First-principles data

Co (cobalt) (space group No. 194), Sn on Co's site at the basal ⟨a⟩ edge dislocation, Burgers vector 1/3⟨11-20⟩, line along ⟨1-100⟩, glide plane (0001), one defect per 8.7 Å of line by RPBE -> nearest-neighbor distance of Sn in the bulk 2.61 Å, Löwdin partial charge of Sn in bulk material -0.69 e, Hirshfeld-projected atomic moment of tin at a bulk site, away from the dislocation 0.11 μB
one W atom on a free-standing trigonal-prismatic (1H) MoS2 monolayer with two adjacent S top-bottom pairs missing, at the transition state for passing through by r²SCAN+rVV10 -> atom–sheet distance, measured from the sheet's mid-plane 0.72 Å, q_Bader(W) 0.49 e, Hirshfeld moment on W 0.00 μB, total spin moment M_tot 0 μB, minimum W–Mo distance 2.36 Å, minimum W–S distance 2.50 Å
the gas-phase dissociation SiHI2⁺ → SiHI + I⁺ by ωB97M-V//ωB97X-D3(BJ) (remark: not checked against measurements) -> 0 K dissociation energy 4.71 eV
amorphous HfO2 surface with OH at an areal density of 6.7 nm⁻², O atom (bonded to C, and to Hf of the surface) of intact adsorbed HCOOH, coverage 0.84 per nm² by r²SCAN+rVV10 (remark: one small patch, and a learned potential made the glass; at best metastable, as a reacted form is lower) -> O–C bond length 1.23 Å, oxygen–hafnium bond distance to the surface 2.35 Å, height h above the top non-H atom of the adsorbate-free slab -1.3 Å
gas-phase ion-pair formation e⁻ + TaMeCl3 → TaMeCl2⁺ + Cl⁻ + e⁻ by PBE0-D3(BJ)//ωB97X-D3(BJ) (remark: not checked against measurements) -> thermodynamic energy threshold E_thr at 0 K 8.21 eV
Si(001) with an overlayer of SiO2 (model 3), Si atom (bonded to 2 O at 1.64 to 1.65 Å and 2 Si at 2.32 to 2.34 Å; 0.7 Å from the defect's centre; 0.9 Å into the Si from the interface) at a regular Si-Si bond with added H (charge 0; spin moment 1 μB; 0.5 Å into the Si from the interface) in a stack by PBEsol ΔSCF on HSE06 geometries (remark: atoms' shifts narrowly missed their lab check; one small model of the interface; the passivant doesn't stay bonded at the defect; the named bond stays whole, and another breaks; the frozen core made Si's shifts 12% too large in test molecules) -> Si 2p initial-state shift with respect to the average binding energy in the interior of the silicon without the defect 0.90 eV, screening contribution to the Si 2p binding-energy shift with respect to the average inside the silicon without the defect 0.67 eV
alpha-Al2O3 (space group R-3c), Sb on Al's site, net spin 0 μB at charge +2 and 1 μB at charge +1 by r2SCAN (remark: one charge is never the lowest (negative U); such barriers missed their lab check, and real ones can be far lower) -> E_b (Marcus), electron capture, q = +2 0.44 eV, classical barrier for hole capture at charge state +1 (configuration-coordinate diagram) 0.57 eV, non-radiative hole-capture barrier by Marcus theory, starting from charge state +1 0.37 eV
gaseous ZrF4(OH2), name: aquatetrafluorozirconium by PBE0-D3(BJ)//ωB97X-D3(BJ) (remark: not checked against measurements; DFT may falsely share the charge between the ion's pieces) -> IE_ad (cation made up of loosely associated fragments) 11.60 eV